Simulation summary

With r2SCAN, we obtain for the (001) surface of Sc2Te (space group Pnma) a surface energy γ of 0.98 J m-2.

With r2SCAN, we obtain for calcium bismuth tantalate (space group Cmc21) an E_form of -2.61 eV per atom.

Calculations on substitutional zinc on the aluminum site (Zn_Al) in AlGeSe (space group R-3m) with the study of a defect (r2SCAN+rVV10, against HSE06's band edges) yield a defect formation energy at mid-gap under the most favorable growth conditions of -0.22 eV.

Calculations on Ti8ON3 (space group C2/m) with r2SCAN yield a shear modulus of 83 GPa and an elastic modulus (E) of 217 GPa.

Calculations on the AgCdGaTe3 (1 0 5) surface (space group I-42d) with r2SCAN+rVV10 (remark: perhaps lowered by a distortion) yield a surface energy γ of 0.42 J m-2.

With DD-r2SCANH with spin-orbit coupling, we obtain for CuZn2InSe4 (space group I-42m) a calculated energy gap of 1.42 eV.

With r2SCAN+rVV10, we obtain for Sr2F5 (space group Ibam) a volume of 13.8 A^3/atom.

With r2SCAN, we obtain for K2Ir3O8 (space group C2/m) a shear modulus of 29 GPa and an elastic modulus (E) of 76 GPa.